Calculated properties

eta-carbide-type Ir2OTi4, (100) slab by DFT (r2SCAN) => work function 3.67 eV
Ni7Si (P4/mmm, #123), (112) slab by DFT (r2SCAN) => work function 4.56 eV
Cu5Ge2Ni (P4/mmm, #123), (110) slab, spin-unpolarized by DFT (r2SCAN) => work function 4.54 eV
La2NS (P6_3/mmc, #194), (11-28) slab by DFT (r2SCAN) => work function 2.17 eV
C12N6Nb7Ta9 (P-31m, #162), (2-1-14) slab by DFT (r2SCAN) => work function 3.61 eV
Al3Co7 (C2/m, #12), (31-2) slab by DFT (r2SCAN) => work function 4.85 eV
Mg2Pt9W (P4/mmm, #123), (111) slab by DFT (r2SCAN) => work function 4.88 eV
AlCu2Ni (Pmma, #51), (112) slab, spin-unpolarized by DFT (r2SCAN) => work function 4.81 eV
Hg4PdPt3 (P4/mmm, #123), (210) slab by DFT (PBEsol) => work function 4.72 eV
BaPd (P6_3/mmc, #194), (10-10) slab by DFT (PBEsol) => work function 1.86 eV
CuSi3Sr3Zn2 (Cmcm, #63), (312) slab by DFT (r2SCAN) => work function 3.35 eV
Ca2La3N4 (C2/m, #12), (31-2) slab by DFT (r2SCAN) => work function 2.27 eV
Fe6Ga (R-3m, #166), (10-10) slab by DFT (r2SCAN) => work function 4.09 eV
Ru5Sc4W (P4/m, #83), (211) slab by DFT (r2SCAN) => work function 4.13 eV
Ba2O (P-3m1, #164), (11-21) slab by r²SCAN+rVV10 => work function 2.47 eV
Pt2Ta (Pnma, #62), (010) slab by DFT (r2SCAN) => work function 5.14 eV
PtSiTa (Pnma, #62), (001) slab by DFT (r2SCAN) => work function 4.70 eV
Ru4Sc2WZr (R-3m, #166), (01-12) slab by DFT (r2SCAN) => work function 3.32 eV
TlCu4S3 (P4/mmm), (001) surface by DFT (r2SCAN) => work function 3.62 eV
Ta6CN2 (P-31m), (20-21) surface by DFT (r2SCAN) => work function 3.55 eV
Hf3N2Te (P6_3/mmc, #194), (0001) slab by DFT (r2SCAN) => work function 4.33 eV
GaLiMgPt (P-3m1, #164), (0001) slab by r²SCAN+rVV10 => work function 2.87 eV
Ga2Si4Ta3 (Fddd, #70), (031) slab by DFT (r2SCAN) => work function 4.33 eV
ZrNi4Ge2 (P42/mnm), (210) surface, no spin by DFT-LDA => work function 4.53 eV